Simulation summary

(0001) face of beta-Si$_3$N$_4$ carrying 6.0 NH$_2$ and 6.0 NH groups per square nanometer, etch step (*N)2(*NH)SiF + HF(g) + H2O(g) → (*N)2SiF2···*NH2 + H2O(g) (HF adding across the Si-N back bond (to *NH), with H2O as the proton's relay; biaxially strained by -4%), 1.38 nm² surface cell | r²SCAN+rVV10 (remark: other bonds change too) | highest occupied eigenvalue of the reacted slab, referenced to the vacuum level, with no gas-phase products present: -4.40 eV | slab LUMO energy vs. vacuum after reaction, with any gas-phase product removed: -0.68 eV | outward dipole difference per cell, μ$_{final}$ − μ$_{initial}$, between the surfaces after and before the step, with any gaseous product desorbed: -0.08 e Å
(0001) face of 4H-SiC with one hydrogen atom bonded to every surface silicon atom, etch step (*C)3Si• + F2(g) → (*C)3SiF + F(g) (the dangling bond taking F from F2), 0.98 nm² surface cell | r²SCAN+rVV10 (remark: on the hexagonally stacked one of this polytype's two terraces) | vacuum-referenced highest occupied eigenvalue of the slab prior to the step: -5.37 eV | lowest unoccupied level of the slab relative to the vacuum level before reaction: -3.63 eV